First-principles data

## (20-23)[1-210] STGB in hcp Hf
r²SCAN results
minimum Hf–Hf separation: 2.78 Å